DFT results

Formula  Space group  System  Functional  Remark  Result
free-standing (001) slab of monoclinic (P21/c) ZrO2 with 6 cation layers  -  (2×1) surface supercell, unpassivated, 2 Y_Zr + 1 V_O per 54 Å², dopants in the top cation layer  r²SCAN on r²SCAN+rVV10 geometries  not checked against measurements  energy to dissolve bixbyite Y2O3 in the host and precipitate monoclinic ZrO2 -0.002 eV per Y; Δ(E_vac,near − E_vac,far) on doping (faces near to and far from the dopants) -1.19 eV
β-Si3N4(0001) surface with 6.0 NH2/nm² and 6.0 NH/nm²  -  reaction N-H* + Al(NMe2)3 → N-Al(NMe2)2* + HNMe2 (first ligand exchange), calculated in a cell of 1.50 square nanometers  r²SCAN+rVV10  -  highest occupied orbital energy E_HOMO of the unreacted slab (vacuum level at zero) -4.24 eV; energy of the slab's lowest unoccupied state relative to the vacuum level before reaction -0.54 eV; change in the slab's outward dipole per supercell on going from the initial surface to the saddle point -0.31 e Å
hexagonal La2O3  P-3m1  Si on La's site next to interstitial O, charge -1, at a 4-fold site of O, C1 but nearly Cs symmetry, local vibrational mode: the 4th highest of 5  DFT-r2SCAN  the structure may be metastable in r2SCAN  normalized kinetic energy distribution (KED) weight in the mode for a neighboring O atom 1.68 Å away from the defect's Si 0.40; fractional contribution to the mode's kinetic energy from the larger contributor of 2 oxygen atoms 1.67 Å from the defect's silicon 0.22; kinetic energy distribution (KED) fraction for the more weakly contributing of 2 O atoms located 1.67 Å from the defect Si 0.21; kinetic energy distribution (KED) fraction for the Si atom in the defect 0.09; kinetic energy distribution (KED) fraction for the O atom in the defect 0.06
pristine Ag(111)  -  ordered monolayer of the carboxylic acid C7HF5O2 (R-COOH → RCOO* + ½ H2, R = pentafluorophenyl), surface density 3.97 molecules per nm², 2 in each cell  rev-vdW-DF2  this kind of calculation missed its lab check; such tilts were far too large  average angle between the molecular tails and the surface normal 20.5 °
gallium zinc oxide (amorphous, 1 Ga per 5 Zn)  -  O atom (bonded to 1 Ga and 2 Zn; to 2 Ga and 2 Zn without the defect; 3.96 Å from the defect) at interstitial H (charge +1; as a hydroxyl; nearest metals Zn at 2.4 Å, Ga at 2.5 Å, Zn at 2.6 Å, Zn at 2.6 Å and Zn at 2.8 Å)  LAK on r²SCAN geometries  such values missed their lab check; a learned potential made the glass; includes a lasting rearrangement of the glass  ¹⁷O quadrupole coupling constant (C_Q) -2.14 MHz
rutile TiO2 with 2 Sc for Ti and 1 Mo for Ti in 16 formula units  -  lowest arrangement found, stress-free, space group Fmm2, the ideal rutile cell's axes a ≤ b  r²SCAN+rVV10  not checked against measurements; the rutile cell can't hold a distortion that may lower it; functionals give different space groups; undoped rutile TiO2 comes out much too soft; includes local shifts around the defects  mean Ti polar displacement along the a axis 0.021 Å; polar displacement parallel to b averaged over titanium sites 0.021 Å; site-averaged Ti polar displacement δc 0.000 Å
arsenic vacancy near the interface between Al2O3 and Ga-terminated GaAs(001)  -  GaAs side of interface 1 (upper cation-terminated (001) face, against Al2O3), 1.7 Å deep, coordinated by 4 Ga  DFT-HSE06  one site in one model; the defect moves or rebonds away from this site  net spin moment of the cell at charge -2 1 Bohr magnetons; nearest Ga–Ga spacing across the vacancy for q = -2 2.45 Å; maximum on-site spin moment from Hirshfeld partitioning, on As, charge state -2 0.18 Bohr magnetons
sphalerite-type CdTe  -  phosphorus incorporated on the tellurium sublattice, charge -1, Td symmetry, local vibrational mode: the only one, 3-fold degenerate  HSE06 at r²SCAN's lattice  -  harmonic vibrational frequency (64-site supercell, single k-point) 306 cm-1
GaSb  F-43m  sheared along [110] on (001), cell otherwise free to relax  DFT-r2SCAN  not checked against measurements  engineering shear strain γ at the ideal shear strength 28 %
Cu  Fm-3m  freestanding (110) thin film (t = 1.14 nm), 9 atomic planes, ordered array of 5.5 O adatoms per nm² on the upper surface, at 300 K, current flow in the [1-10] direction, resolved by projecting onto atom-centered spheres  DFT-r2SCAN  -  relative contribution of adsorbed oxygen to the ballistic conductance 4.6 %; proportion of the total ballistic conductance G_bal in atomic plane 1, counting from the top 9.3 %; proportion of the total ballistic conductance G_bal in atomic plane 2, counting from the top 8.9 %; proportion of the total ballistic conductance G_bal in atomic plane 3, counting from the top 10.2 %; proportion of the total ballistic conductance G_bal in atomic plane 4, counting from the top 10.7 %; proportion of the total ballistic conductance G_bal in atomic plane 5, counting from the top 11.9 %
amorphous 2:3:1 indium-gallium-zinc oxide  -  O atom (neighbours Ga at 1.88 Å (which has 5 O), Ga at 1.97 Å (5 O), In at 2.14 Å (6 O), In at 2.26 Å (6 O)), quenched structure 3, no defects, broadening of 1 eV, energy axis shifted so the ZnO peak matches experiment  LAK with a full core hole on r²SCAN geometries  not checked against measurements; a learned potential made the glass  X-ray absorption cross-section σ at O K-edge peak 1 of 3 1.12 Mb; oxygen K-edge photoabsorption cross section at peak 2 of 3 0.82 Mb; absolute height of the 3rd of 3 oxygen K-edge absorption peaks 0.65 Mb
amorphous form of Ga2O3  -  Ga atom (bonded to 5 O; 2.48 Å from the defect) at interstitial H (charge -1; as a hydroxyl; nearest metals Ga at 2.5 Å, Ga at 2.6 Å, Ga at 2.9 Å, Ga at 3.2 Å and Ga at 3.2 Å)  DFT-r2SCAN  not checked against measurements; a learned potential made the glass; it may ionize in a larger cell; metals trap two of the electrons; without the cell's charged background, about 0.2 eV higher per unit of positive charge; with the core hole its sign may differ  Ga 1s binding energy shift without final-state effects, relative to the Ga average in the defect-free film -0.07 eV; defect-induced initial-state shift in the Ga 1s binding energy of the same atom -0.06 eV
gas-phase formation of Sn(NH2)4 and CH4 from Sn(CH3)(NH2)3 and NH3 by protonolysis  -  -  PW6B95-D3(BJ)//ωB97X-D3(BJ)  the same calculation in ωB97M-V missed its lab check on activation energies  activation enthalpy ΔH‡ at 298 K for the singlet pathway from isolated reactants 151.3 kJ mol⁻¹
H3PO4-induced cleavage of the Sn-O bond in the Sn(OH)3-OGa(OH)2(H2O) cluster model of an In, Ga, Zn or Sn oxide (e.g. IGZO or ITO), in aqueous solution  -  pathway with the entering group first bound to the metal, at 1 M etchant with 3 more explicit waters  ωB97M-V/SMD//B3LYP-D4  this method missed its lab check; includes the metal's uptake of water; the metal may hold too few waters; forms with a further bridge, which can be much lower, were left out  ΔE_elec of the reactant complex vs. separated reactants -170.1 kJ mol⁻¹; electronic energy of the intermediate (bond intact, new non-water ligand on the metal) relative to separated reactants -197.7 kJ mol⁻¹; electronic energy of TS2 (Sn–O bond cleavage and 2 H transfers) relative to separated reactants -135.3 kJ mol⁻¹; electronic energy ΔE of the product complex referenced to the free reactants -165.5 kJ mol⁻¹
one N atom replacing one O atom in amorphous Ga-Zn oxide (Ga:Zn atomic ratio 1:2)  -  mean over sites, Fermi level at the conduction band minimum, against ½N2 and ½O2  HISS  a learned potential made the glass; not checked against measurements, and a related check on crystals missed; a single hole may be bound too weakly  formation energy in charge state 0 4.71 eV
HfZrO4  Pc  vacant oxygen site neighboring yttrium incorporated on the hafnium sublattice, polar orthorhombic phase, Hf and Zr in alternate (001) planes, charge 0, spin 1/2, on the O site with 2 Hf and 1 Zr at a mean 2.11 Å, about C1 symmetry, nucleus: Zr with 7 O at 2.04 to 2.28 Å, 3.54 Å from the atom with the most spin  DD-PBE0 on HSE06 geometries  the isotropic part lacks core polarization  anisotropic component (A∥ − A_iso)/2 of the ⁹¹Zr hyperfine tensor -0.61 MHz
gallium zinc oxide (amorphous, 1 Ga per 1 Zn)  -  Zn atom (neighbours O at 1.88, 1.93, 2.01 and 2.25 Å; nearest metal Ga at 2.84 Å; 2.48 Å from the defect) at interstitial H (charge +1; as a hydroxyl; nearest metals Ga at 2.3 Å, Zn at 2.4 Å, Zn at 2.5 Å, Ga at 2.7 Å and Ga at 2.8 Å)  HSE06 ΔSCF on r²SCAN geometries  not checked against measurements; a learned potential made the glass; without the cell's charged background, about 0.2 eV higher per unit of positive charge  Zn 2p chemical shift in binding energy, referenced to the average of all Zn sites in the defect-free film 0.72 eV
amorphous 1:1:2 indium-gallium-zinc oxide  -  Ga atom (bonded to 4 O; 3.73 Å from the defect) at an O vacancy with one H 3.7 Å away (charge -1; as H on metal; the missing O was bonded to 2 Ga and 1 Zn; the metals nearest to the vacant site are Zn at 1.4 Å, In at 1.9 Å, Zn at 2.3 Å, Ga at 3.0 Å and Zn at 3.3 Å)  HSE06 on r²SCAN geometries  such values missed their lab check; a learned potential made the glass; metals trap two of the electrons, and in HSE06 such forms are almost never as stable as charge +1  C_Q(⁷¹Ga) -11.3 MHz
MgF2 surface with (110) orientation  -  ligand transfer F* + SiCl3(CH3) → Cl* + SiFCl2(CH3), which hands Cl to a top Mg atom (originally bonded to 5 F), simulation cell with a 1.58 nm² cross-section parallel to the surface  HSE06-D3(BJ)//r²SCAN+rVV10  not checked against measurements; the ligand ends on another atom  energy of the separated products relative to the most strongly bound state found 1.19 eV
P-4m2 Si3Ge with 3.8×10²⁰ Tl atoms/cm³ occupying 1.04% of the Si positions  -  ordered alloy, periodic neutral dopants, 2Si+2Ge neighbor site, undoped r2SCAN lattice parameters, site sym. mm2, w/o SOC  DFT-r2SCAN  not checked against measurements; another form is close in energy, and other methods may prefer it  dopant-induced energy shift of the lowest-lying state split from the valence-band edge -0.413 eV; weight of the lowest split VBM level in the spectral function 8 %; doping shift ΔEv of the second-lowest-energy component of the split VB edge -0.320 eV; second-lowest-sublevel spectral weight of the split valence band edge Ev 14 %; third-lowest valence band edge sublevel shift on doping 0.124 eV; spectral weight of the third-lowest split valence-band-edge level 41 %
superlattice of alternating (100) layers of anatase TiO2 and HfO2  -  2 and 2 cation planes in turn, stress-free, space group Pmna, the ideal anatase cell's axes  PBEsol on r²SCAN+rVV10 geometries  not checked against measurements; functionals give different space groups  site-averaged aa component of the Ti Born effective charge tensor 5.58 e; average Ti Born charge Z* parallel to b 5.91 e; mean cc component of the Born effective charge tensor of Ti 5.45 e; site-averaged aa component of the Hf Born effective charge tensor 6.22 e; average Hf Born charge Z* parallel to b 5.42 e; mean cc component of the Born effective charge tensor of Hf 5.05 e
Si on C's site near the interface of nitrided SiO2 on the polar faces of 4H-SiC  -  0.7 Å into the 4H-SiC from interface 1, the Si face, (0001), of 4H-SiC against nitrided SiO2, at a site bonded to 4 Si  TASK  one site in one model; includes a wider rearrangement of the stack; the same calculation in HSE06 missed its lab check  defect level (+1/0) above EV of 4H-SiC 1.10 eV
aqueous [Sr(NO3)(OH)(H2O)6]  -  distorted dodecahedral, singlet, ligand bound by 1 O; ligand, in any protonation state: nitrate  B3LYP-D4/C-PCM with no outer waters  -  maximum harmonic frequency ω_max 3843 cm-1
Rh(111) covered with a layer of atomic F  -  5.3 at./nm² of F  RPBE on rescaled rev-vdW-DF2 geometries  the same calculation in rev-vdW-DF2 missed its lab check on pure metals  average adsorption energy per F atom relative to HF(g) − ½ H2(g), negative if exothermic 0.38 eV